DFT results

Within r2SCAN+rVV10, CoCp(CO)2 adsorbed on TiN(111), with a full layer of O in the places of the next N (molecular adsorption, coverage 1.08 nm⁻²) (remark: an idealized termination) is found to have a minimum non-bonding separation of adsorbate O from surface Ti of 3.60 angstrom.